Calculated properties

A neutral vacancy on the Co sublattice (V(Co)) in CoRuMg2Sb2 in C2/c (24 atoms/cell) was studied in DFT-HSE06 (remark: doubtful: the cells may be in different spin or electronic states, so their differences needn't come from the stated change), where its net spin moment of the cell equals 3.642 μB and its largest spin moment on one atom equals 1.666 μB.